Computed values

## Ag6 Al1, (101) surface slab, parent-cubic {771} orientation, thickness of about 9 Å, with replacement of the outermost silver by zinc
HISS results
electron work function: 4.07 eV

## (100)-oriented Bi1 In2 Sr1 surface (Pmmn, orthorhombic), 7.3 Å thick layer
DFT-HSE06 results
remark: doubtful
near-Fermi-level density of states (DOS, window half-width ≈ 0.2 eV): 0.162 states/eV per atom

## TaAu, (101) film, about 8 Å thick ({221} on the underlying cubic axes)
WC results
near-Fermi-level density of states (DOS, window half-width ≈ 0.2 eV): 0.641 states/eV per atom

## (001)-oriented Co3 Fe1 Ge1 surface (Cmcm, orthorhombic), 7.9 Å thick layer
optB88-vdW results
magnetic moment: 1.35 μB per atom

## Mo5 Ti1 V6, (010) surface slab, ~13 Å thick ({110} of the parent cubic lattice)
DFT-HSE06 results
electron work function: 4.81 eV

## Ag1 Co3 Cu3 (P63mc, hexagonal)
DFT-r2SCAN results
near-Fermi-level density of states (DOS, window half-width ≈ 0.4 eV): 0.496 states/eV per atom
spin polarisation of the electronic states near the Fermi level: -46.11 %
largest atomic spin magnetic moment: 2.045 Bohr magnetons

## Sn1 Y2 Zn1 (P21/m, monoclinic)
PET-OMat-S (machine-learned potential) results
GH: 30.65 GPa
VRH Young's modulus: 78.65 GPa
ν (Hill average): 0.283
longitudinal sound velocity vl (polycrystalline): 4.184 km s⁻¹
isotropic aggregate VS: 2.301 km s⁻¹
θD from the mean sound velocity: 257.9 K

## Au3 Ba2 Ge1 (Pmm2, orthorhombic), Pd-for-Au substitution (next to 3 Au), 4.17% Pd substitution
vdW-DF3-opt1 results
near-Fermi-level density of states (DOS, window half-width ≈ 0.4 eV): 0.542 states/eV per atom